Calculated properties

compound; symmetry; measured; theory; result
Br9 Nb2 S4 Tl5; Immm; -; r2SCAN+rVV10; cell volume per atom 28.6 Å3/atom
Ba1 Bi2 Rh1; Cmcm; -; r2SCAN+rVV10; "optical reflectivity R at 450 nm 39 %; optical reflectivity R at 550 nm 47 %; optical reflectivity R at 633 nm 48 %; optical reflectivity R at 650 nm 49 %"
Co1 Mo1 P2 Sr1; I-4m2; -; DFT (r2SCAN); "Mo NQCC (absolute value) 2.47 MHz; max. NQR freq. (Mo) 0.740 MHz; cobalt electric field gradient (Vzz) 4.52 ×10²¹ V/m²; Co quadrupolar asymmetry parameter ηQ 0.05; Co NQCC (absolute value) 45.9 MHz; max. NQR freq. (Co) 9.84 MHz"
Cs1 Pb1 Sc1 Te3; P2_1/m; -; r2SCAN+rVV10; "centroid of the occupied Sc 3d PDOS (E_VBM = 0) -2.11 eV; number of electrons in occupied 5s states per Te atom 1.8; centroid of the occupied Te 5s PDOS (E_VBM = 0) -10.70 eV; number of electrons in occupied 5p states per Te atom 4.7; centroid of the occupied Te 5p PDOS (E_VBM = 0) -2.15 eV"
Am1 Cl1 F1; P4/nmm; -; DFT (r2SCAN); "mean Am Bader volume 20.8 Å³; mean Cl Bader volume 25.9 Å³; mean F Bader volume 12.3 Å³"
Co3 Sn2 Zr2; R3m; -; DFT (r2SCAN); electronic DOS at the Fermi energy 0.62 per eV per atom
rock-salt MnTe; -; MnTe (NiAs type, P63/mmc): smallest direct gap = 1.3 eV (approximate), band gap = 1.3 eV (bulk crystal); r2SCAN+rVV10; "theoretical minimum direct band gap 1.44 eV; theoretical E_gap with SO coupling 0.40 eV"
Ca1 In4 Sn1; Cmcm; -; DFT (r2SCAN); "optical reflectivity R at 450 nm 80 %; optical reflectivity R at 550 nm 82 %; optical reflectivity R at 633 nm 83 %; optical reflectivity R at 650 nm 83 %"
Eu1 I6 Sn2; R-3m; -; r2SCAN+rVV10; electron effective mass 0.41 m0
Ag1 Sb2 Sc1; P4/nmm; -; DFT (r2SCAN); "distance between the nearest silver and antimony atoms 2.89 Å; shortest Sb–Sb distance 2.96 Å; distance between the nearest scandium and antimony atoms 3.08 Å"
Ga2 Mg1 Zn4; P-1; -; DFT (r2SCAN); "imaginary dielectric function ε2 (interband only) at 0.5 eV 72; imaginary dielectric function ε2 (interband only) at 0.75 eV 91; imaginary dielectric function ε2 (interband only) at 1 eV 69; imaginary dielectric function ε2 (interband only) at 1.25 eV 53; imaginary dielectric function ε2 (interband only) at 1.5 eV 57; imaginary dielectric function ε2 (interband only) at 2 eV 36"
Al7 Ca3 Cu2; R-3m; -; DFT (r2SCAN); E_f -0.36 eV atom⁻¹